Simulation summary

Calculations on Y$_{2}$Ag$_{2}$S$_{2}$TeSe in P1, triclinic with LDA (remark: doubtful: it includes the strain energy of another functional's geometry) yield a formation energy referenced to the P21 phases of YAgSSe and YAgSTe of 5.350 meV/atom.